Calculated properties

P on B's site in h-BN in P63/mmc was studied in r2SCAN+rVV10 with HSE06 band edges (remark: the host's gap may be too narrow), where its transition level ε(+/0) measured from the VBM equals 1.68 eV and its transition level ε(+/0) measured down from the CBM equals 3.83 eV.

CO* → C* + O* on O-precovered Ru(10-15) (14.8 O/nm²) (supercell area of 1.35 nm²) was studied in optB88-vdW//rev-vdW-DF2 (remark: the same calculation in rev-vdW-DF2 missed its lab check on clean surfaces' barriers; the surface itself rearranges; the layer rearranges into a higher form than its reference, and a lower one may exist; the barrier may be too high, as the path starts above the reactants' lowest state; the search may have missed a lower arrangement of the layer), where its reverse activation barrier from the separately adsorbed products equals 0.78 eV.